| formula | case | functional | remark | result |
|---|---|---|---|---|
| gaseous SnCl3(SMe) | name: trichloro(methanethiolato)tin | binary-encounter-Bethe (BEB) theory on G0W0 levels//ωB97X-D3(BJ) | not checked against measurements | total electron ionization cross section at 12 eV 0.387 Å²; total electron ionization cross section at 15 eV 3.00 Å²; total electron ionization cross section at 20 eV 8.06 Å²; total electron ionization cross section at 30 eV 14.8 Å²; total electron ionization cross section at 50 eV 19.7 Å²; total electron ionization cross section at 70 eV 20.3 Å² |
| gaseous HfCl4(thf) | name: tetrachloro(tetrahydrofuran)hafnium | binary-encounter-Bethe (BEB) theory on G0W0 levels//ωB97X-D3(BJ) | not checked against measurements | total electron ionization cross section at 12 eV 0.358 Å²; total electron ionization cross section at 15 eV 3.99 Å²; total electron ionization cross section at 20 eV 10.9 Å²; total electron ionization cross section at 30 eV 20.6 Å²; total electron ionization cross section at 50 eV 28.3 Å²; total electron ionization cross section at 70 eV 29.8 Å² |
| gaseous Si(O)HMe | name: hydrido(methyl)oxosilicon | binary-encounter-Bethe (BEB) theory on G0W0 levels//ωB97X-D3(BJ) | not checked against measurements | total electron ionization cross section at 12 eV 0.173 Å²; total electron ionization cross section at 15 eV 0.935 Å²; total electron ionization cross section at 20 eV 2.80 Å²; total electron ionization cross section at 30 eV 5.51 Å²; total electron ionization cross section at 50 eV 7.74 Å²; total electron ionization cross section at 70 eV 8.23 Å² |
| gaseous Zr(CF3)Cl3 | name: trichloro(trifluoromethyl)zirconium | binary-encounter-Bethe (BEB) theory on G0W0 levels//ωB97X-D3(BJ) | not checked against measurements | total electron ionization cross section at 12 eV 0.0335 Å²; total electron ionization cross section at 15 eV 1.49 Å²; total electron ionization cross section at 20 eV 5.47 Å²; total electron ionization cross section at 30 eV 11.4 Å²; total electron ionization cross section at 50 eV 16.7 Å²; total electron ionization cross section at 70 eV 18.2 Å² |
| gaseous GeH2Br2 | name: dibromogermane | binary-encounter-Bethe (BEB) theory on G0W0 levels//ωB97X-D3(BJ) | not checked against measurements | total electron ionization cross section at 12 eV 0.537 Å²; total electron ionization cross section at 15 eV 2.63 Å²; total electron ionization cross section at 20 eV 5.99 Å²; total electron ionization cross section at 30 eV 10.1 Å²; total electron ionization cross section at 50 eV 12.6 Å²; total electron ionization cross section at 70 eV 12.6 Å² |
| gaseous SiHMe2Cl | name: chlorodimethylsilane | binary-encounter-Bethe (BEB) theory on G0W0 levels//ωB97X-D3(BJ) | not checked against measurements | total electron ionization cross section at 12 eV 0.180 Å²; total electron ionization cross section at 15 eV 1.54 Å²; total electron ionization cross section at 20 eV 4.88 Å²; total electron ionization cross section at 30 eV 9.44 Å²; total electron ionization cross section at 50 eV 12.8 Å²; total electron ionization cross section at 70 eV 13.3 Å² |
| gaseous GeMe3(OAc) | name: (acetato)trimethylgermane | binary-encounter-Bethe (BEB) theory on G0W0 levels//ωB97X-D3(BJ) | not checked against measurements | total electron ionization cross section at 12 eV 0.445 Å²; total electron ionization cross section at 15 eV 2.10 Å²; total electron ionization cross section at 20 eV 6.79 Å²; total electron ionization cross section at 30 eV 13.7 Å²; total electron ionization cross section at 50 eV 19.5 Å²; total electron ionization cross section at 70 eV 20.8 Å² |
| gaseous MgI2 | name: magnesium diiodide | binary-encounter-Bethe (BEB) theory on G0W0 levels//ωB97X-D3(BJ) | not checked against measurements | total electron ionization cross section at 12 eV 1.79 Å²; total electron ionization cross section at 15 eV 4.91 Å²; total electron ionization cross section at 20 eV 8.57 Å²; total electron ionization cross section at 30 eV 12.4 Å²; total electron ionization cross section at 50 eV 14.1 Å²; total electron ionization cross section at 70 eV 13.5 Å² |
| gaseous SO2Br | name: bromodioxosulfur | binary-encounter-Bethe (BEB) theory on G0W0 levels//ωB97X-D3(BJ) | not checked against measurements | total electron ionization cross section at 12 eV 0.0884 Å²; total electron ionization cross section at 15 eV 1.05 Å²; total electron ionization cross section at 20 eV 3.01 Å²; total electron ionization cross section at 30 eV 6.06 Å²; total electron ionization cross section at 50 eV 8.76 Å²; total electron ionization cross section at 70 eV 9.48 Å² |
| gaseous ReF4 | name: rhenium tetrafluoride | binary-encounter-Bethe (BEB) theory on G0W0 levels//ωB97X-D3(BJ) | not checked against measurements | total electron ionization cross section at 12 eV 0.0486 Å²; total electron ionization cross section at 15 eV 0.310 Å²; total electron ionization cross section at 20 eV 1.74 Å²; total electron ionization cross section at 30 eV 4.61 Å²; total electron ionization cross section at 50 eV 7.55 Å²; total electron ionization cross section at 70 eV 8.78 Å² |
| gaseous BMeCl2 | name: dichloro(methyl)borane | binary-encounter-Bethe (BEB) theory on G0W0 levels//ωB97X-D3(BJ) | not checked against measurements | total electron ionization cross section at 12 eV 0.0442 Å²; total electron ionization cross section at 15 eV 1.17 Å²; total electron ionization cross section at 20 eV 3.99 Å²; total electron ionization cross section at 30 eV 7.90 Å²; total electron ionization cross section at 50 eV 11.0 Å²; total electron ionization cross section at 70 eV 11.5 Å² |
| gaseous FeO(OH)2 | name: dihydroxooxoiron | binary-encounter-Bethe (BEB) theory on Hartree-Fock orbitals with an ωB97M-V threshold | not checked against measurements; its ionization threshold is unsure | total electron ionization cross section at 12 eV 0.0413 Å²; total electron ionization cross section at 15 eV 0.424 Å² |
| gaseous CHF2CH2 | name: 2,2-difluoroethyl radical | binary-encounter-Bethe (BEB) theory on G0W0 levels//ωB97X-D3(BJ) | not checked against measurements | total electron ionization cross section at 12 eV 0.0931 Å²; total electron ionization cross section at 15 eV 0.329 Å²; total electron ionization cross section at 20 eV 1.37 Å²; total electron ionization cross section at 30 eV 3.56 Å²; total electron ionization cross section at 50 eV 5.84 Å²; total electron ionization cross section at 70 eV 6.68 Å² |
| gaseous NI | name: nitrogen monoiodide | binary-encounter-Bethe (BEB) theory on G0W0 levels//ωB97X-D3(BJ) | not checked against measurements | total electron ionization cross section at 12 eV 0.365 Å²; total electron ionization cross section at 15 eV 1.44 Å²; total electron ionization cross section at 20 eV 3.08 Å²; total electron ionization cross section at 30 eV 5.14 Å²; total electron ionization cross section at 50 eV 6.59 Å²; total electron ionization cross section at 70 eV 6.74 Å² |
| gaseous CHF=CH | name: 2-fluorovinyl radical | binary-encounter-Bethe (BEB) theory on G0W0 levels//ωB97X-D3(BJ) | not checked against measurements | total electron ionization cross section at 12 eV 0.153 Å²; total electron ionization cross section at 15 eV 0.590 Å²; total electron ionization cross section at 20 eV 1.51 Å²; total electron ionization cross section at 30 eV 3.26 Å²; total electron ionization cross section at 50 eV 4.94 Å²; total electron ionization cross section at 70 eV 5.48 Å² |
| gaseous NiClBr | name: bromochloronickel | binary-encounter-Bethe (BEB) theory on Hartree-Fock orbitals with an ωB97M-V threshold | not checked against measurements | total electron ionization cross section at 12 eV 0.101 Å²; total electron ionization cross section at 15 eV 1.48 Å² |
| gaseous P(CF3) | name: (trifluoromethyl)phosphorus | binary-encounter-Bethe (BEB) theory on G0W0 levels//ωB97X-D3(BJ) | not checked against measurements | total electron ionization cross section at 12 eV 0.180 Å²; total electron ionization cross section at 15 eV 0.748 Å²; total electron ionization cross section at 20 eV 2.03 Å²; total electron ionization cross section at 30 eV 4.54 Å²; total electron ionization cross section at 50 eV 7.02 Å²; total electron ionization cross section at 70 eV 7.90 Å² |
| gaseous ZrCl2(OMe)2 | name: dichlorodimethoxozirconium | binary-encounter-Bethe (BEB) theory on Hartree-Fock orbitals with an ωB97M-V threshold | not checked against measurements | total electron ionization cross section at 12 eV 0.126 Å²; total electron ionization cross section at 15 eV 1.80 Å² |
| gaseous Zn(OH)(hfac) | name: (hexafluoroacetylacetonato)(hydroxo)zinc | binary-encounter-Bethe (BEB) theory on G0W0 levels//ωB97X-D3(BJ) | not checked against measurements | total electron ionization cross section at 12 eV 0.220 Å²; total electron ionization cross section at 15 eV 1.10 Å²; total electron ionization cross section at 20 eV 3.89 Å²; total electron ionization cross section at 30 eV 10.2 Å²; total electron ionization cross section at 50 eV 17.4 Å²; total electron ionization cross section at 70 eV 20.4 Å² |
| gaseous HN3 | name: hydrazoic acid | binary-encounter-Bethe (BEB) theory on G0W0 levels//ωB97X-D3(BJ) | not checked against measurements | total electron ionization cross section at 12 eV 0.104 Å²; total electron ionization cross section at 15 eV 0.531 Å²; total electron ionization cross section at 20 eV 1.40 Å²; total electron ionization cross section at 30 eV 3.03 Å²; total electron ionization cross section at 50 eV 4.62 Å²; total electron ionization cross section at 70 eV 5.13 Å² |
| gaseous (SiMeCl2)2 | name: 1,1,2,2-tetrachloro-1,2-dimethyldisilane | binary-encounter-Bethe (BEB) theory on G0W0 levels//ωB97X-D3(BJ) | not checked against measurements | total electron ionization cross section at 12 eV 0.331 Å²; total electron ionization cross section at 15 eV 3.17 Å²; total electron ionization cross section at 20 eV 9.62 Å²; total electron ionization cross section at 30 eV 18.3 Å²; total electron ionization cross section at 50 eV 24.8 Å²; total electron ionization cross section at 70 eV 25.7 Å² |
| gaseous GeH3Me | name: methylgermane | binary-encounter-Bethe (BEB) theory on G0W0 levels//ωB97X-D3(BJ) | not checked against measurements | total electron ionization cross section at 12 eV 0.0573 Å²; total electron ionization cross section at 15 eV 1.14 Å²; total electron ionization cross section at 20 eV 3.24 Å²; total electron ionization cross section at 30 eV 6.02 Å²; total electron ionization cross section at 50 eV 7.85 Å²; total electron ionization cross section at 70 eV 8.01 Å² |
| gaseous GaCl2(OtBu) | name: (tert-butoxo)dichlorogallium | binary-encounter-Bethe (BEB) theory on G0W0 levels//ωB97X-D3(BJ) | not checked against measurements | total electron ionization cross section at 12 eV 0.199 Å²; total electron ionization cross section at 15 eV 2.35 Å²; total electron ionization cross section at 20 eV 7.43 Å²; total electron ionization cross section at 30 eV 14.6 Å²; total electron ionization cross section at 50 eV 20.6 Å²; total electron ionization cross section at 70 eV 21.9 Å² |
| gaseous ZnEtF | name: ethylfluorozinc | binary-encounter-Bethe (BEB) theory on G0W0 levels//ωB97X-D3(BJ) | not checked against measurements | total electron ionization cross section at 12 eV 0.153 Å²; total electron ionization cross section at 15 eV 0.856 Å²; total electron ionization cross section at 20 eV 2.80 Å²; total electron ionization cross section at 30 eV 5.89 Å²; total electron ionization cross section at 50 eV 8.76 Å²; total electron ionization cross section at 70 eV 9.68 Å² |
| gaseous n-C4H10 | name: butane | binary-encounter-Bethe (BEB) theory on G0W0 levels//ωB97X-D3(BJ) | not checked against measurements | total electron ionization cross section at 12 eV 0.0218 Å²; total electron ionization cross section at 15 eV 1.13 Å²; total electron ionization cross section at 20 eV 3.95 Å²; total electron ionization cross section at 30 eV 8.12 Å²; total electron ionization cross section at 50 eV 11.5 Å²; total electron ionization cross section at 70 eV 12.1 Å² |